In at the Ru(0001)/bcc Ta(110) coincidence interface, area per solute 0.76 nm², surface cell ratio 6:5, relative rotation 19.5°, residual Ta strain 0.2% / -1.8% by r2SCAN meta-GGA (remark: not checked against measurements; an idealized interface, with no sites tried inside the Ta; the conductor would break within itself first) → free-surface segregation energy E_seg (substitutional site in bulk Ru → Ta fracture surface, negative if bound) -1.56 eV
Ni at the Ru(0001)/TiN(001) coincidence interface, areal solute density 1/1.01 nm⁻², commensurate 16:11 surface cells, θ = 4.3°, ε(TiN) = 3.1%, -0.2% by r2SCAN meta-GGA (remark: not checked against measurements; an idealized interface, with no sites tried inside the TiN) → free-surface segregation energy of a solute from a substitutional site in bulk Ru to the Ru fracture surface (negative if bound) -0.46 eV
Hf impurity at the (11-21) symmetric tilt boundary with [1-100] tilt axis in hexagonal close-packed Ru, one impurity atom per 0.84 nm² by r2SCAN meta-GGA (remark: not checked against measurements; the host has moments that may be an artifact) → energy change on moving the solute from a substitutional site in bulk Ru to its most stable site on either fracture surface -1.42 eV